Computed values

| Crystal | Case | Functional | Remark | ETS relative to the gas-phase reactant [eV] |
|---|---|---|---|---|
| the reaction CH3CH(CH3)OH* → CH3CH(CH3)O* + H* on Ru(0001) precovered with 1.3 dmbd per nm² | 1.59 nm² cell, dmbd: 2,3-dimethylbutadiene | rev-vdW-DF2 | this method missed its lab check on clean surfaces' barriers; any barrier to entering the layer is left out | -0.25 |